Computed values

Sn3Br2I4 (space group P-3m1), at 4 GPa | GW (G0W0@r²SCAN) | computed VBM–CBM gap: 2.15 eV
Ca2LaInS4 (space group Imma), Imma order with 46% unlike pairs | PET-OMat-S+D3(BJ) (machine-learned potential) | V/N: 24.6 Å^3/atom
Pt4Ni5 (space group I4/mmm) | DFT (PBEsol) | DOS within ~0.2 eV of E_F: 1.672 states/eV per atom | spin polarization near the Fermi level: -50.96 % | largest on-site spin moment: 0.731 μ_B
SrNdPd2As2 (space group Imm2) | DFT (PBEsol) | net magnetic moment μ: 0.52 μB/atom